Calculated properties

Formula & Symmetry & Method & Remark & Result \\
\hline
Pnma IrSi(010) on P21/m ZrSe3(001) & - & r²SCAN+rVV10 with HSE06 band edges & this method failed a lab check: a barrier's change between two metals on one substrate & n-type Schottky barrier height 0.0415 eV; p-type Schottky barrier height 0.905 eV \\
Fm-3m Ag(110) on P21/c LaTaO4(100) & - & r²SCAN+rVV10 & - & minimum interfacial distance 2.29 angstrom; interfacial dipole 0.935 eV \\
Pm-3m PrHg(100) on Fm-3m BaF2(111), fit 3 & - & r²SCAN+rVV10 with HSE06 band edges & this method failed a lab check: a barrier's change between two metals on one substrate; 4f levels left out & n-type Schottky barrier height 1.23 eV; p-type Schottky barrier height 7.61 eV \\
Ca3Ti2O7(100) [Cmc2_1] deposited on CdCN2(01-12) [R-3m] & - & r²SCAN+rVV10 & - & W_sep 0.757 J/m2; minimum interfacial distance 2.35 angstrom; interfacial dipole -1.07 eV \\
NbSi2(10-11) [P6_222] deposited on InGaSb2(100) [P-4m2] [zincblende (110)] & - & r²SCAN+rVV10 & - & minimum interfacial distance 2.60 angstrom; interfacial dipole 0.104 eV \\
K2Cd3F8 & R-3m, No. 166 & DFT (r2SCAN) & - & rigidity modulus 13 GPa; E 35 GPa \\
monolayer arsenene on Au(111) & - & r²SCAN+rVV10 with HSE06 band edges & this method failed a lab check: a barrier's change between two contacts, against spectra & n-type Schottky barrier height 0.744 eV; p-type Schottky barrier height 1.36 eV \\
Fm-3m NdN(100) on Fm-3m Ar(100) & - & r²SCAN+rVV10 with HSE06 band edges & 4f levels left out & Ev(film) - Ev(substrate) 7.85 eV; Ec(film) - Ec(substrate) -2.06 eV \\